Simulation summary

crystal  symmetry  case  functional  remark  volume per atom [A^3/atom]
Ga4AlN2P3  No. 160  -  DFT (LDA)  -  16.1
MgGaAlSe3Te  No. 1  -  DFT (LDA)  -  26.1
Sn2Si4C3Ge3  No. 25  +2% isotropic strain within the (010) plane  DFT (r2SCAN)  -  17.8
SrTiV2O8  P-3m1  -  DFT (PBEsol)  -  14.5
NaCd2InSe4  I-42m  -  MS0  -  29.8
TaSiC2  No. 156  -0.8% isotropic strain within the (0001) plane  DFT (PBEsol)  -  12.0
MoRuIrO6  No. 156  -1.2% isotropic strain within the (0001) plane  PET-OMat-S (machine-learned potential)  -  9.8
ZrFe2B4  No. 71  -  DFT (PBEsol)  -  8.9
In3GaS4Te2  No. 8  under 6 GPa pressure  DFT (r2SCAN)  -  25.0
CuSn2Sb3  No. 9  -  DFT (r2SCAN)  -  31.7
NiCu3  No. 25  -  PET-OMat-S (machine-learned potential)  -  11.5
Sr2RhAl  No. 160  -  DFT (PBEsol)  -  32.0
Zr4CrAlN2  No. 187  -  r2SCAN-L  doubtful  15.7
RuCu3Ga5  I-4m2  at 20 GPa  rMS-RPBEl  -  13.7
TaNb5Mo6  No. 71  -3% isotropic strain within the (100) plane  DFT (r2SCAN)  -  16.2
In3Ag2Co2Sb3  No. 156  under 2 GPa pressure  vdW-DF2  -  24.6